First-principles data

compound  system  method  remark  result
atomic B adsorbed on Si-terminated tetragonal MoSi2(112)  -  optB88-vdW//rev-vdW-DF2  the same calculation in rev-vdW-DF2 missed its lab check; the surface itself rearranges; an adsorbed atom has sunk below the surface  formation energy (against BH3(g) and H2(g)) -0.51 eV
N on O's site in amorphous In-Zn oxide (In:Zn = 1:5)  at an O site originally bonded to Zn at 1.98 Å, Zn at 2.01 Å, In at 2.16 Å, In at 2.23 Å, Fermi level at the conduction band minimum, against ½N2 and ½O2  DFT-r2SCAN  a learned potential made the glass; not checked against measurements, and a related check on crystals missed; one site in one model  formation energy (charge +1) 5.35 eV; formation energy (charge -1) 4.22 eV
CHCO on Ru(10-15)  -  RPBE//rev-vdW-DF2  the same calculation in rev-vdW-DF2 missed its lab check  formation energy (against CH4(g), H2O(g) and H2(g)) 2.85 eV
CHCHCHC adsorbed on Co(0001)  -  optB88-vdW//rev-vdW-DF2  the same calculation in rev-vdW-DF2 missed its lab check  formation energy (against CH4(g) and H2(g)) 4.29 eV